DFT results

With r²SCAN+rVV10, we obtain for SiCl$_{2}$/Si(100)-p(2×2), clean surface with buckled dimers (non-dissociative adsorption, θ = 0.85 nm⁻²) (remark: at best metastable, as a reacted form is lower in r2SCAN+rVV10) a slab deformation energy of 0.48 eV, an adsorbate contribution to the deformation energy of 0.08 eV, an interaction energy of adsorbate and substrate frozen in their adsorbed geometries of -3.24 eV, a nonlocal dispersion contribution to the adsorption energy of -0.22 eV, a change in zero-point energy upon adsorption of 0.05 eV and a highest harmonic ν̃ of the adsorbate of 591 cm⁻¹.
Calculations on monoclinic HfO$_{2}$ (space group P21/c) with 25% Zr on the cation sublattice, the dopants stacked plane by plane in adjacent cation planes perpendicular to the c axis of the polar phase (Hf$_{24}$Zr$_{8}$O$_{64}$ cell at its equilibrium lattice parameters) with DFT-HSE06 yield a smallest of the three pseudocubic lattice parameters of 5.133 Å, an intermediate pseudo-cubic cell parameter of 5.180 Å and a max(a$_{pc}$, b$_{pc}$, c$_{pc}$) of 5.307 Å.
Calculations on S substituting for Si at the coincidence interface of tetragonal MoSi2(110) with Si-terminated 3C-SiC(111) (one solute per 0.71 nm² of interface, lattice-matched at 4:9 surface cells with a 0.1° twist, mismatch strain of -2% and -2.3% taken up by SiC) with DFT-r2SCAN (remark: not checked against measurements; an idealized interface, with no sites tried inside the SiC) yield a lowest segregation energy, referenced to a substitutional site in bulk MoSi$_{2}$ (negative values favour segregation) of -2.18 eV.
Calculations on Tl$_{11}$Cd$_{2}$Rb$_{5}$ in Amm2, #38 (r2SCAN-optimized geometry with lattice parameters a < c < b) with LAK + Boltzmann transport with a constant mean free path (remark: the same calculation in r2SCAN missed its lab check; may not be converged; so anisotropic that a polycrystal's value can lie far from the mean) yield a normal Hall coefficient at 295 K (low field along a, negative for n-type conduction) of 104 ×10⁻¹⁰ m³/C, a normal Hall coefficient at 295 K (low field along b, negative for n-type conduction) of 51.4 ×10⁻¹⁰ m³/C, an ordinary weak-field Hall coefficient at 295 K with the field along the c axis (negative for electron-like carriers) of 70.5 ×10⁻¹⁰ m³/C and a direction-averaged ordinary low-field Hall coefficient R$_{H}$ at 295 K (negative for electrons) of 75.4 ×10⁻¹⁰ m³/C.
With ωB97M-V//ωB97X-D3(BJ), we obtain for the gas-phase protolysis MoCp(CO)2(NO) + HI → MoI(CO)2(NO) + CpH an Eckart transmission coefficient for the highest-energy transition state at 100 °C of 1.1, an Eckart transmission coefficient for the highest-energy transition state at 200 °C of 1.1, an Eckart transmission coefficient for the highest-energy transition state at 300 °C of 1 and an Eckart transmission coefficient for the highest-energy transition state at 400 °C of 1.
Calculations on S at the O position (SO) in ZnGaInO$_{4}$ in P2/m, #10 (cation-ordered cell, O site with 3 In + 1 Zn neighbours and average bond length 2.12 Å, M = 0 μB at charge +4, M = 1 μB at charge +3) with DD-r²SCAN (remark: it has rearranged away from the named sites; one charge is never the lowest (negative U); an unsure charge correction) yield a (+4/+3) CTL above the VBM of 2.57 eV and a (+4/+3) CTL below the CBM of 1.52 eV.
With DFT-r2SCAN, we obtain for the Ni adatom on Ni/Si-terminated fluorite NiSi2(331) (bulk-terminated, minimum-surface-energy termination) (remark: not checked against measurements; a lower path may exist; this ideal face wouldn't be stable in equilibrium) an attempt frequency ν$_{0}$ (Vineyard) along [$\bar{1}$10] of 9.3 THz and a magnitude of the imaginary phonon frequency at the diffusion saddle point, along [$\bar{1}$10] of 2.8 THz.
Calculations on wurtzite Al$_{0.67}$Sc$_{0.33}$N co-doped with Ca (2.08% of cation sites) and Ti (2.08% of cation sites) (σ = 0, single SQS configuration, Al$_{30}$Sc$_{16}$TiCaN$_{48}$) with r²SCAN+rVV10 yield a static dielectric constant perpendicular to c at fixed strain of 9.69 and a static relative permittivity ε$_{r}$ along c at constant strain of 13.45.
With scalar-relativistic MP2, we obtain for an isolated neutral Mn–In atom pair (lowest-energy state found, zero impact parameter, as a function of c.m. collision energy) (remark: not checked against measurements; less sure, as one determinant describes the pair poorly) a r$_{min}$ at 30 eV of 1.409 Å.
Calculations on an ordered monolayer of the thiol C8H18S (R-SH → RS* + H*, R = octyl, H* on a surface anion) on bare rutile SnO2(110) (molecules packed at 2.33 per nm², 1 to a cell) with optB88-vdW on rev-vdW-DF2 geometries (remark: this kind of calculation missed its lab check; sensitive to the slab's thickness; such changes were mostly too negative) yield a coating-induced work function change Δφ from the vacuum level shift under flat-band conditions of -1.36 eV.
With r²SCAN with HSE06 band edges, we obtain for a Si interstitial defect (Si$_{i}$) in ordered Hf$_{0.5}$Zr$_{0.5}$O$_{2}$ in P$\bar{1}$, #2 (atomically ordered alloy) (remark: a lower state may be missing; an unsure finite-size correction; the host's gap may be too narrow) a (+4/+2) CTL above the VBM of 3.50 eV and a (+4/+2) CTL below the CBM of 1.88 eV.
Calculations on a free-standing HfO$_{2}$ slab (parent phase: monoclinic P21/c, orientation: (001), cation layers: 6) (2×1 cell, bare, doped with 2 Al for Hf and 1 O vacancy per 53 Å² cell, dopants in the second cation layer) with r²SCAN on r²SCAN+rVV10 geometries (remark: the same calculation in r2SCAN+rVV10 missed its lab check) yield a segregation energy relative to the film center (negative = favorable) of -0.363 eV per Al.